Simulation summary

perovskite-phase GdAlO3, SG Pnma, σ_ij = 0, pseudocubic a ≤ b ≤ c by PBEsol on r2SCAN+rVV10 geometries (remark: not checked against measurements) -> average Born effective charge of Gd along the a axis 3.85 e, site-averaged b-axis Born effective charge of gadolinium 4.09 e, average Born effective charge of Gd along the c axis 4.09 e, average Born effective charge of Al along the a axis 2.95 e, site-averaged b-axis Born effective charge of aluminum 2.92 e, average Born effective charge of Al along the c axis 2.92 e